Simulation summary

- Ca14LaMg (P4/mmm): DFT-r2SCAN 3d-projected local density of states at the Fermi level per eV per calcium atom 0.63, 5d-projected local density of states at the Fermi level per eV per lanthanum atom 1.09, 4f-projected local density of states at the Fermi level per eV per lanthanum atom 0.077
- intermetallic Sc5CoRu4 (P4/mmm, #123): DFT-r2SCAN 3d-projected local density of states at the Fermi level per eV per scandium atom 0.38, 3d-projected local density of states at the Fermi level per eV per cobalt atom 0.37, 4d-projected local density of states at the Fermi level per eV per ruthenium atom 0.64
- intermetallic Ti2PdCu (P4/mmm, #123): DFT-r2SCAN 3d-projected local density of states at the Fermi level per eV per titanium atom 1.08, 4d-projected local density of states at the Fermi level per eV per palladium atom 0.27, 3d-projected local density of states at the Fermi level per eV per copper atom 0.16
- strontium silver germanide (SrAgGe) (Imm2, #44): DFT-r2SCAN 4d-projected local density of states at the Fermi level per eV per strontium atom 0.36, 4d-projected local density of states at the Fermi level per eV per silver atom 0.032, 4s-projected local density of states at the Fermi level per eV per germanium atom 0.048, 4p-projected local density of states at the Fermi level per eV per germanium atom 0.25
- B2 ScCd (Pm-3m): DFT-r2SCAN 3d-projected local density of states at the Fermi level per eV per scandium atom 1.30, 4d-projected local density of states at the Fermi level per eV per cadmium atom 0.020
- Y7Co2S2 (Imm2): DFT-r2SCAN 4d-projected local density of states at the Fermi level per eV per yttrium atom 0.66, 3d-projected local density of states at the Fermi level per eV per cobalt atom 0.30, 3p-projected local density of states at the Fermi level per eV per sulfur atom 0.043
- yttrium gold selenide (Y7AuSe5) (Cmcm, #63): r²SCAN+rVV10 4d-projected local density of states at the Fermi level per eV per yttrium atom 0.80, 5d-projected local density of states at the Fermi level per eV per gold atom 0.10, 4p-projected local density of states at the Fermi level per eV per selenium atom 0.079
- lanthanum yttrium aluminum oxide (La2YAlO) (P4/mmm, #123): DFT-r2SCAN 5d-projected local density of states at the Fermi level per eV per lanthanum atom 0.91, 4f-projected local density of states at the Fermi level per eV per lanthanum atom 0.12, 4d-projected local density of states at the Fermi level per eV per yttrium atom 0.77, 3p-projected local density of states at the Fermi level per eV per aluminum atom 0.28, 2p-projected local density of states at the Fermi level per eV per oxygen atom 0.065
- intermetallic Y2Fe3Rh (P63/mmc, #194): DFT-r2SCAN 4d-projected local density of states at the Fermi level per eV per yttrium atom 0.45, 3d-projected local density of states at the Fermi level per eV per iron atom 0.62, 4d-projected local density of states at the Fermi level per eV per rhodium atom 0.26
- La8Ag (I4/mmm): DFT-r2SCAN 5d-projected local density of states at the Fermi level per eV per lanthanum atom 1.21, 4f-projected local density of states at the Fermi level per eV per lanthanum atom 0.14, 4d-projected local density of states at the Fermi level per eV per silver atom 0.086
- ordered Mg1.5Zn3.5Ag (R-3m, #166): DFT-r2SCAN 4d-projected local density of states at the Fermi level per eV per silver atom 0.023, 3d-projected local density of states at the Fermi level per eV per zinc atom 0.005
- yttrium platinum boride (YPt2B2) (C2/c, #15): DFT-r2SCAN 4d-projected local density of states at the Fermi level per eV per yttrium atom 0.55, 5d-projected local density of states at the Fermi level per eV per platinum atom 0.29, 2p-projected local density of states at the Fermi level per eV per boron atom 0.31
- SmB2C2 (P4/mbm, #127): DFT-r2SCAN 5d-projected local density of states at the Fermi level per eV per samarium atom 0.53, 2p-projected local density of states at the Fermi level per eV per boron atom 0.10, 2p-projected local density of states at the Fermi level per eV per carbon atom 0.065
- Cu5Au5Zn2 (C2/m): DFT-r2SCAN 3d-projected local density of states at the Fermi level per eV per copper atom 0.099, 5d-projected local density of states at the Fermi level per eV per gold atom 0.068, 3d-projected local density of states at the Fermi level per eV per zinc atom 0.006
- intermetallic YCu6Ga4 (P-6m2, #187): DFT-r2SCAN 4d-projected local density of states at the Fermi level per eV per yttrium atom 0.79, 3d-projected local density of states at the Fermi level per eV per copper atom 0.10, 4s-projected local density of states at the Fermi level per eV per gallium atom 0.046, 4p-projected local density of states at the Fermi level per eV per gallium atom 0.37
- Mn6O5F7 (P1, #1): r²SCAN+U 3d-projected local density of states at the Fermi level per eV per manganese atom 0.15, 2p-projected local density of states at the Fermi level per eV per oxygen atom 0.088, 2p-projected local density of states at the Fermi level per eV per fluorine atom 0.019